Formula, Case, Theory, Remark, Result
bare (110)-oriented tantalum surface, "ordered monolayer of the carboxylic acid C12H22O2 (R-COOH → RCOO* + ½ H2, R = undec-10-enyl), packing density 3.72 molecules/nm², 2 per supercell", BEEF-vdW on rev-vdW-DF2 geometries, "this kind of calculation missed its lab check; such changes were mostly too negative; a carboxylate has bent over, and binds through its carbon too", WF shift vs. uncoated substrate -1.02 eV
uncoated GaN(10-10) substrate, "ordered monolayer of the phosphonic acid C11H26NO3P (R-PO(OH)2 → RPO3H* + H*, R = 11-aminoundecyl, H* on a surface anion), packing density 4.06 molecules/nm², 2 per supercell", BEEF-vdW on rev-vdW-DF2 geometries, "this kind of calculation missed its lab check; such changes were mostly too negative; protons moved, so the layer isn't quite the equation's product", "ΔΦ (vacuum level shift, no band bending) 0.46 eV"